Computed values

compound & symmetry & system & method & remark & near-Fermi-level density of states (DOS, window half-width ≈ 0.4 eV) [states/eV per atom] \\
\hline
InGaAsBi & Pmm2 & - & PBE & - & 0.148 \\
TiNbS4 & Cmmm & P substituting for S (next to 2 Nb and 1 Ti), 1 in 16 & r2SCAN & - & 0.322 \\
4H-Ag & P6$_{3}$/mmc & - & PBEsol & doubtful & 0.275 \\
NbTaC$_{2}$ & P$\bar{6}$ & N dopant on a C site (N$_\text{C}$) (next to 3 Nb and 2 Ta), 5.56% N doping & PBE & doubtful: the cells may differ in a second way, such as a distortion that only some of them made, so their differences needn't come from the stated change & 0.478 \\